r2SCAN gives Pd12Cu6Ga in R-3 a resistivity × MFP, worst axis of 22.0 ×10⁻¹⁶ Ω m².
r2SCAN gives C4 Ca1 La1 in C2/m, #12 a resistivity × MFP, worst axis of 36.3 ×10⁻¹⁶ Ω m².
r2SCAN predicts that P5 Zr1 in P2₁/m, #11 has a resistivity × MFP, worst axis of 81.1 ×10⁻¹⁶ Ω m².
r2SCAN gives Pd4 Sn6 Sr1 in I-42m, #121 a resistivity × MFP, worst axis of 22.1 ×10⁻¹⁶ Ω m².
r2SCAN predicts that ordered Sr₀.₅Ca₀.₅ZnIn in P-3m1, #164 has a resistivity × MFP, worst axis of 24.9 ×10⁻¹⁶ Ω m².
r2SCAN gives Bi2 Cd1 O6 Rh1 in R3, #146 a resistivity × MFP, worst axis of 280 ×10⁻¹⁶ Ω m² and a degree of transport spin polarisation of -91 %.
r2SCAN predicts that EuIrIn4 in Cmcm has a resistivity × MFP, worst axis of 27.5 ×10⁻¹⁶ Ω m².
r2SCAN gives Au9 Bi2 Ca1 in R-3m, #166 a resistivity × MFP, worst axis of 19.7 ×10⁻¹⁶ Ω m².
r²SCAN+rVV10 predicts that As1 Bi2 Sc3 in Fddd, #70 has a resistivity × MFP, worst axis of 48.3 ×10⁻¹⁶ Ω m².
r2SCAN predicts that Pt1 Sr2 Zn1 in P2₁/m, #11 has a resistivity × MFP, worst axis of 30.9 ×10⁻¹⁶ Ω m².
r2SCAN gives Fe2 Ge2 La1 in I4/mmm, #139 a resistivity × MFP, worst axis of 19.6 ×10⁻¹⁶ Ω m² and a degree of transport spin polarisation of 58 %.
r2SCAN predicts that Au3 Pd1 Sn4 in P2/c, #13 has a resistivity × MFP, worst axis of 15.0 ×10⁻¹⁶ Ω m².
r2SCAN gives Ge1 Mg2 Pt5 in Pbam, #55 a resistivity × MFP, worst axis of 48.0 ×10⁻¹⁶ Ω m².
r2SCAN predicts that Zr6AgAu in I4/mmm has a resistivity × MFP, worst axis of 27.3 ×10⁻¹⁶ Ω m².
r2SCAN predicts that In3 La2 Si2 in C2/m, #12 has a resistivity × MFP, worst axis of 25.6 ×10⁻¹⁶ Ω m².
r2SCAN gives Mn3 Sc2 W1 in C2/m, #12 a resistivity × MFP, worst axis of 38.0 ×10⁻¹⁶ Ω m².